DFT results

Formula	Space group	Functional	Line resistivity at 8 nm linewidth and 300 K (square cross-section, r2SCAN) [μΩ·cm]
InAg2Lu	No. 225	DFT-r2SCAN	32.5
AlBe3CuPd	No. 160	DFT-r2SCAN	49.1
Ni2BaGe	No. 166	DFT-r2SCAN	19.8
ZnCu2MgGe2	No. 129	DFT-r2SCAN	19.0
Pd5Tl2Se2	P4/mmm	DFT-r2SCAN	64.5
Rh4CaSr	No. 216	DFT-r2SCAN	111.6
OsTcWSc	No. 129	DFT-r2SCAN	36.2
zinc-blende PdH	-	DFT-r2SCAN	19.7